α-cristobalite SiO₂(101) with single silanols (one OH per surface Si) at 4.9 per nm², reaction O-Co(C5H5)* + NH3 → O-Co(NH2)* + CpH (co-reactant's ligand exchange; following O-H* + CoCp2 → O-Co(C5H5)* + CpH; the grafted Co is bonded to one O and one OH of the surface), 1.63 nm² simulation cell
functional: r²SCAN+rVV10
remark: this method missed its lab check on barriers; a spin crossing wasn't calculated; the reference surface isn't in its lowest form
activation barrier (from the adsorbed state): 1.67 eV
reverse barrier (from the adsorbed products): 0.35 eV
overall barrier (largest rise from any state to a later one, desorption included): 2.56 eV